DFT results

[TM] Ni2AsPO8 [Imm2]: highest spin magnetic moment among all atomic sites = 0.935 μB
[HSE06] C3 Hf2 V1 [I4/mmm], (110) face, film 9.0 angstroms in thickness: vacuum work function = 3.68 eV
[HSE06] Mg1 Pb2 S1 Se2 [Imm2], (010) face, film 5.9 angstroms in thickness: computed Eg = 1.69 eV
[rVV10] Cl6 Mg2 Mn1 [C2/m]: magnetic moment per atom = 0.56 Bohr magnetons per atom
[PBEsol] Cd3 Mg2 S3 Te2 [Cm], neutral point defect Hᵢ, 30-atom simulation cell: computed largest Eg near the Fermi energy = 0.470 eV, computed highest occupied to lowest unoccupied eigenvalue gap = 0.000 eV
[r2SCAN+D3(BJ)-ATM] silver tetracyanoborate (AgBC₄N₄) [P-43m], point defect Cl_C, on 1 of 12 sublattice sites: net μ_spin per cell = 1 μB, highest spin magnetic moment among all atomic sites = 0.616 μB
[HSE06] L12 MnPt₃: N(E) within ~0.2 eV of EF = 0.514 states/eV per atom, spin polarization ratio near the Fermi energy = 25.93 %, highest spin magnetic moment among all atomic sites = 4.307 μB; vs experimental value: ordered moment 3.6 μB (Cu3Au type, for Mn, 77 K, atomically ordered)
[HSE06] C1 In2 La6 O1 [Fm-3m], point defect B_C, on 1 of 4 sublattice sites: N(E) within ~0.4 eV of EF = 0.408 states/eV per atom